First-principles data

DFT (r2SCAN) gives cubic Be$_{32}$TeSe$_{31}$ [P$\bar{4}$3m] a ρ of 4.27 g cm⁻³, an energy above the lowest-energy combination of other phases of 5 meV per atom and a cohesive energy (E$_{coh}$) of 4.08 eV per atom.

DFT (PBEsol) predicts that cubic La$_{3}$TiO [Pm$\bar{3}$m] has a ρ of 6.51 g cm⁻³, an energy above the lowest-energy combination of other phases of 180 meV per atom and a density of states at the Fermi level of 0.98 per eV per atom.

DFT (r2SCAN) predicts that tetragonal CaPt$_{3}$As [P4/nmm] has a ρ of 12.57 g cm⁻³, a cohesive energy (E$_{coh}$) of 5.20 eV per atom and a density of states at the Fermi level of 0.56 per eV per atom.

DFT (r2SCAN) predicts that orthorhombic Zn$_{2}$SnSiN$_{4}$ [Pmn2$_{1}$] has a ρ of 5.90 g cm⁻³, an energy above the lowest-energy combination of other phases of 21 meV per atom and a cohesive energy (E$_{coh}$) of 4.26 eV per atom.

DFT (r2SCAN) gives rhombohedral TlZn$_{3}$GaO$_{6}$ [R3m] a ρ of 7.05 g cm⁻³, an energy above the lowest-energy combination of other phases of 28 meV per atom and a cohesive energy (E$_{coh}$) of 3.93 eV per atom.

DFT (r2SCAN) predicts that tetragonal La$_{16}$Pd$_{15}$GeSb$_{32}$ [I$\bar{4}$2m] has a ρ of 7.77 g cm⁻³, an energy above the lowest-energy combination of other phases of 23 meV per atom, a cohesive energy (E$_{coh}$) of 4.24 eV per atom and a density of states at the Fermi level of 0.55 per eV per atom.

DFT (r2SCAN) gives CaGaGe [P63/mmc] a ρ of 4.56 g cm⁻³, an energy above the lowest-energy combination of other phases of -22 meV per atom, a cohesive energy (E$_{coh}$) of 3.55 eV per atom and a density of states at the Fermi level of 0.24 per eV per atom.

r2SCAN+rVV10 gives orthorhombic NaSi$_{2}$N$_{3}$ [Cmc2$_{1}$] a ρ of 3.20 g cm⁻³, an energy above the lowest-energy combination of other phases of -139 meV per atom and a cohesive energy (E$_{coh}$) of 5.46 eV per atom.

r2SCAN+rVV10 gives hexagonal Y$_{5}$Pt$_{3}$ [P6$_{3}$/mcm] a ρ of 9.07 g cm⁻³, an energy above the lowest-energy combination of other phases of 35 meV per atom, a cohesive energy (E$_{coh}$) of 6.04 eV per atom and a density of states at the Fermi level of 0.89 per eV per atom.

DFT (r2SCAN) gives tetragonal NbNi$_{5}$Cu$_{2}$ [I4/mmm] a ρ of 9.28 g cm⁻³, an energy above the lowest-energy combination of other phases of 28 meV per atom, a cohesive energy (E$_{coh}$) of 4.80 eV per atom and a density of states at the Fermi level of 0.43 per eV per atom.

r2SCAN+rVV10 predicts that trigonal GeSiO$_{4}$ [P3$_{1}$21] has a ρ of 3.59 g cm⁻³, an energy above the lowest-energy combination of other phases of 62 meV per atom and a cohesive energy (E$_{coh}$) of 5.80 eV per atom.

rev-vdW-DF2 gives tetragonal Bi$_{2}$OSe$_{2}$ [P4/nmm] a ρ of 8.08 g cm⁻³ and an energy above the lowest-energy combination of other phases of 36 meV per atom.

r2SCAN+rVV10 predicts that monoclinic Au$_{7}$Zn [C2/m] has a ρ of 17.82 g cm⁻³, an energy above the lowest-energy combination of other phases of 12 meV per atom, a cohesive energy (E$_{coh}$) of 3.61 eV per atom and a density of states at the Fermi level of 0.28 per eV per atom.

OFR2 predicts that L12 Pd$_{3}$Au [Pm$\bar{3}$m] has a ρ of 14.06 g cm⁻³ and a density of states at the Fermi level of 1.41 per eV per atom.

DFT (r2SCAN) gives tetragonal Gd$_{5}$Ni$_{2}$Bi [I4/mcm] a ρ of 8.89 g cm⁻³, an energy above the lowest-energy combination of other phases of 29 meV per atom, a cohesive energy (E$_{coh}$) of 4.41 eV per atom and a density of states at the Fermi level of 0.93 per eV per atom.

DFT (r2SCAN) gives orthorhombic V$_{3}$CAs [Cmcm] a ρ of 6.65 g cm⁻³, an energy above the lowest-energy combination of other phases of 23 meV per atom, a cohesive energy (E$_{coh}$) of 5.50 eV per atom and a density of states at the Fermi level of 0.66 per eV per atom.

DFT (r2SCAN) gives cubic Ac$_{2}$HgCd [Fm$\bar{3}$m] a ρ of 9.58 g cm⁻³, an energy above the lowest-energy combination of other phases of 6 meV per atom, a cohesive energy (E$_{coh}$) of 2.59 eV per atom and a density of states at the Fermi level of 1.04 per eV per atom.

DFT (r2SCAN) gives triclinic YAl$_{7}$V$_{24}$O$_{72}$ [P$\bar{1}$] a ρ of 2.85 g cm⁻³, an energy above the lowest-energy combination of other phases of 12 meV per atom and a cohesive energy (E$_{coh}$) of 5.99 eV per atom.

DFT (r2SCAN) predicts that tetragonal ZrAu$_{2}$ [I4/mmm] has a ρ of 14.32 g cm⁻³, an energy above the lowest-energy combination of other phases of -36 meV per atom, a cohesive energy (E$_{coh}$) of 4.79 eV per atom and a density of states at the Fermi level of 0.34 per eV per atom.

DFT (r2SCAN) predicts that orthorhombic Li$_{4}$Pr$_{3}$Ge$_{4}$ [Immm] has a ρ of 5.41 g cm⁻³, an energy above the lowest-energy combination of other phases of -11 meV per atom and a density of states at the Fermi level of 0.24 per eV per atom.

DFT (r2SCAN) gives tetragonal ZrCo$_{2}$B$_{2}$ [I4/mmm] a ρ of 7.51 g cm⁻³, an energy above the lowest-energy combination of other phases of 27 meV per atom, a cohesive energy (E$_{coh}$) of 6.09 eV per atom and a density of states at the Fermi level of 0.34 per eV per atom.

r2SCAN+rVV10 predicts that rhombohedral RbHf$_{4}$S$_{8}$ [R$\bar{3}$m] has a ρ of 4.81 g cm⁻³, an energy above the lowest-energy combination of other phases of -1 meV per atom, a cohesive energy (E$_{coh}$) of 5.85 eV per atom and a density of states at the Fermi level of 0.32 per eV per atom.

DFT (r2SCAN) predicts that kesterite Cu$_{2}$MgSnSe$_{4}$ has a ρ of 5.07 g cm⁻³, an energy above the lowest-energy combination of other phases of 21 meV per atom and a cohesive energy (E$_{coh}$) of 3.47 eV per atom. In the lab, Cu2MgSnSe4 (tetragonal, I-42m) shows a density of 5.197 g/cm³ (X-ray density).

DFT (r2SCAN) gives hexagonal V$_{3}$GeC$_{2}$ [P6$_{3}$/mmc] a ρ of 6.37 g cm⁻³, an energy above the lowest-energy combination of other phases of 33 meV per atom, a cohesive energy (E$_{coh}$) of 6.06 eV per atom and a density of states at the Fermi level of 0.70 per eV per atom.

DFT (r2SCAN) gives orthorhombic Sc$_{5}$Se$_{3}$ [Pnma] a ρ of 4.89 g cm⁻³, an energy above the lowest-energy combination of other phases of 134 meV per atom, a cohesive energy (E$_{coh}$) of 4.71 eV per atom and a density of states at the Fermi level of 0.65 per eV per atom.

DFT (r2SCAN) predicts that orthorhombic NdCoAl$_{4}$ [Pmma] has a ρ of 4.91 g cm⁻³, an energy above the lowest-energy combination of other phases of -2 meV per atom and a density of states at the Fermi level of 0.25 per eV per atom.

DFT (r2SCAN) gives Zr6NiBi2 [P-62m] a ρ of 8.53 g cm⁻³, an energy above the lowest-energy combination of other phases of -55 meV per atom, a cohesive energy (E$_{coh}$) of 5.26 eV per atom and a density of states at the Fermi level of 0.72 per eV per atom.

DFT (r2SCAN) predicts that tetragonal RbNaS [P4/nmm] has a ρ of 2.80 g cm⁻³, an energy above the lowest-energy combination of other phases of -37 meV per atom and a cohesive energy (E$_{coh}$) of 2.87 eV per atom.

r2SCAN+rVV10 predicts that Ti2CS [P63/mmc] has a ρ of 4.69 g cm⁻³, an energy above the lowest-energy combination of other phases of -55 meV per atom, a cohesive energy (E$_{coh}$) of 6.61 eV per atom and a density of states at the Fermi level of 0.23 per eV per atom. When it is measured, the density is 4.6 g/cm³ (polycrystal, spark plasma sintered).

DFT (r2SCAN) predicts that cubic Ni [Fm$\bar{3}$m] has a ρ of 9.28 g cm⁻³, an energy above the lowest-energy combination of other phases of -1 meV per atom, a cohesive energy (E$_{coh}$) of 4.63 eV per atom and a density of states at the Fermi level of 1.17 per eV per atom. In experiments on it, the density is 8.8 g/cm³ (fcc, 293 K) and the cohesive energy is 4.44 eV per atom (0 K).

DFT (r2SCAN) gives tetragonal Nb$_{3}$Te$_{2}$ [I4/mmm] a ρ of 7.60 g cm⁻³, an energy above the lowest-energy combination of other phases of 1 meV per atom, a cohesive energy (E$_{coh}$) of 5.16 eV per atom and a density of states at the Fermi level of 0.50 per eV per atom.

r2SCAN+U predicts that Ba5Gd8Co4O21 [I4/m] has a ρ of 7.51 g cm⁻³ and an energy above the lowest-energy combination of other phases of -9 meV per atom.